Computed values

We ran HSE06 on N2 as a molecular interstitial in an amorphous oxide with cation composition In:Ga = 1:5 (averaged over void-adjacent sites) (remark: a learned potential made the glass; not checked against measurements; a lower hop is often missed; one hop doesn't show how mobile it is) and found that its lowest single-hop migration barrier of N2 in charge state 0 is 2.00 eV.
When cleavage through a sheet of Ir on Cu sites in the (100) plane of copper [Fm-3m] (3.92 Ir atoms/nm² (1 per 4 primitive in-plane cells), charge-neutral supercell, cleavage plane between atomic layers 1.79 Å apart, Ir in the crystal prior to cleavage) is calculated with r2SCAN, the partial charge on iridium from Bader analysis is -0.67 e and the shortest iridium-copper distance is 2.527 Å.